Formula; Symmetry; System; Functional; Remark; Result; experiment
rock salt TaC(001) surface; #225; 4.4 Å film; WC; doubtful: it includes the strain energy of another functional's geometry; specific surface energy 1.97 J/m2; TaC (phase not stated): mean surface energy = 1.29 J/m² (1373 K)
ordered SnS1.5Se0.5; #26; -; PBE+D3(BJ); -; formation energy -0.48 eV per atom; -
FeAl2F9; #164; -; DFT-PBE; -; total magnetic moment per atom 0.42 μ_B/atom; -
monoclinic Ni3Se4(001) surface; -; 10.5 Å film; DFT-r2SCAN; -; specific surface energy 0.92 J/m2; -